Simulation summary

* Dy₅Ru₂Te₂ [Cmce, orthorhombic]: r2SCAN+rVV10 crystallographic density D_x 9.18 g cm⁻³, E_hull (compound itself excluded from the hull) 12 meV/atom, Fermi-level density of states 0.39 per eV per atom
* ScRuAl [Cmcm, orthorhombic]: r2SCAN largest site-resolved magnetic moment 0.57 μ_B, saturation magnetization 0.11 T, absolute DOS spin polarization at E_F 5 %, energetic preference for ferromagnetism over the lowest-lying alternative ordering 5 meV per magnetic atom